When Y<sub>2</sub>Si<sub>3</sub>N<sub>6</sub> [C2/m] is calculated with r2SCAN meta-GGA, the mean distance from Si to its 2 nearest neighbours is 1.749 Å.